First-principles data

Task: estimate the r2SCAN+SOC result for the (11-20) surface plane of AlMo₂N₄W [P3m1] (4.4 Å thick film) (remark: doubtful: it includes the strain energy of another functional's geometry).
Answer: surface energy 1.48 J/m^2

Q: What does LDA give for the (110) surface plane of Al₄Co₃Cu [P4/mmm] (10.0 Å thick film) (remark: doubtful: it includes the strain energy of another functional's geometry)?
A: The surface energy is 2.26 J/m^2.

Q: What does r²SCAN give for the (100) surface plane of Ca₂SrZn₂ [I4/mmm] (9.8 Å thick film)?
A: The surface energy is 0.50 J/m^2.

Q: What does HSE06 give for the (001) surface of PdNi4Cu4 [I4/mmm] (3.5 Å film) (remark: doubtful: it includes the strain energy of another functional's geometry)?
A: The surface energy is 1.29 J/m^2.

Q: What does BEEF-vdW give for the (111) surface plane of F₆PdRb₂ [Fm-3m] (19.8 Å thick film) (remark: doubtful: it includes the strain energy of another functional's geometry)?
A: The surface energy is 0.18 J/m^2.

Q: What does vdW-DF give for the (10-10) surface plane of Br₆IrNaRb₂ [P-3m1] (19.1 Å thick film) (remark: doubtful: it includes the strain energy of another functional's geometry)?
A: The surface energy is 0.20 J/m^2.

Q: What does SevenNet-l3i5 (machine-learned potential) give for the (110) surface plane of FePt₄Zn [P4/mmm] (7.7 Å thick film)?
A: The surface energy is 1.51 J/m^2.

Task: estimate the HSE06 result for the (010) surface plane of Au₂BaS₄Sn [I222] (11.5 Å thick film).
Answer: surface energy 0.07 J/m^2

Q: What does PBEsol give for the (11-20) surface plane of CNVZr [R-3m] (7.7 Å thick film)?
A: The surface energy is 2.65 J/m^2.

Q: What does PBEsol+SOC give for the (100) surface plane of tetragonal strontium ferromolybdate [I4/m] (5.5 Å thick film) (remark: doubtful: it includes the strain energy of another functional's geometry)?
A: The surface energy is 0.94 J/m^2.

Task: estimate the HSE06 result for the (100) surface plane of NbSiY [P4/nmm] (13.9 Å thick film) (remark: doubtful: it includes the strain energy of another functional's geometry).
Answer: surface energy 1.90 J/m^2

Q: What does optB88-vdW give for the (110) surface of Ba4Mg5Y [P4/mmm] (11.6 Å film) (remark: doubtful: it includes the strain energy of another functional's geometry)?
A: The surface energy is 0.72 J/m^2.

Task: estimate the BLYP result for the (110) surface plane of MgPdRhSc [F-43m] (4.5 Å thick film) (remark: doubtful: it includes the strain energy of another functional's geometry).
Answer: surface energy 0.99 J/m^2

Task: estimate the r²SCAN result for the (100) surface plane of GeMnNi₄ [C2/m] (7.5 Å thick film).
Answer: surface energy 2.25 J/m^2

Q: What does SevenNet-0 (machine-learned potential) give for the (101) surface plane of Rh₅Zn [P4/mmm] (13.1 Å thick film)?
A: The surface energy is 1.82 J/m^2.

Q: What does SOGGA give for the (110) surface plane of CoFe₂MnNi₂ [P4/mmm] (6.9 Å thick film) (remark: doubtful: it includes the strain energy of another functional's geometry)?
A: The surface energy is 2.82 J/m^2.

Task: estimate the PET-OMat-S (machine-learned potential) result for the (010) surface plane of Al₆NiTi [C2/m] (3.9 Å thick film).
Answer: surface energy 1.31 J/m^2

Task: estimate the HSE06 result for the (101) surface of Ti4CoGe3 [I4/mcm] (6.6 Å film) (remark: doubtful: it includes the strain energy of another functional's geometry).
Answer: surface energy 1.92 J/m^2

Q: What does vdW-DF3-opt2 give for the (100) surface plane of CaGe₂Zn₃ [C2/m] (21.5 Å thick film) (remark: doubtful: it includes the strain energy of another functional's geometry)?
A: The surface energy is 0.94 J/m^2.

Task: estimate the r2SCAN+SOC result for the (100) surface plane of Sr₃As₂ (strontium arsenide) [Immm] (13.7 Å thick film) (remark: doubtful: it includes the strain energy of another functional's geometry).
Answer: surface energy 0.77 J/m^2

Q: What does PET-OMat-S (machine-learned potential) give for the (010) surface of YB2C [Pbam] (10.2 Å film)?
A: The surface energy is 2.78 J/m^2.

Task: estimate the MACE-MPA-0 (machine-learned potential) result for the (110) surface of Zr8N3O2 [C2/m] (11.0 Å film).
Answer: surface energy 1.59 J/m^2

Q: What does WC give for the (100) surface plane of Al₃V₅ [I-4m2] (7.4 Å thick film) (remark: doubtful: it includes the strain energy of another functional's geometry)?
A: The surface energy is 2.49 J/m^2.

Task: estimate the vdW-DF3-opt1 result for the (100) surface plane of MgO₃Zn₂ [Pmn2₁] (9.7 Å thick film) (remark: doubtful: it includes the strain energy of another functional's geometry).
Answer: surface energy 1.29 J/m^2